gaseous RuF3(NH2) (name: amidotrifluororuthenium) was studied in ωB97X-D3(BJ) (remark: a ground state's spin is unsure), where its largest angle subtended at Ru by F and N equals 180 deg.